Calculated properties

r2SCAN+rVV10 gives a Cl atom (in Cl3Mo; bonded to Mo, and to Ru of the surface; Cl-Mo 2.36 Å, Cl-surface Ru 2.57 Å) of the adsorbed product of the step MoCl4* → MoCl3* + Cl* (earlier: MoCl5 dissociates at its bond to Cl) on uncovered (0001) face of ruthenium (adsorption density 0.99 nm⁻²) (remark: the product may have lower forms) a height above the topmost non-hydrogen atom of the adsorbate-free surface of 2.6 Å.
PBEsol predicts that Mo5 cluster adsorbed on monolayer WSe$_2$ (lowest-energy isomer identified, without surface reaction) (remark: the same calculation in r2SCAN+rVV10 missed its lab check; rests on an intact structure that is metastable against reacting with the surface) has a binding energy of one atom to the rest of the adsorbed cluster, relative to an isolated adatom (positive if bound) of 4.55 eV and an E_3 + E_2 − E$_N$ (adsorbed clusters, N the total number of atoms) of 4.75 eV.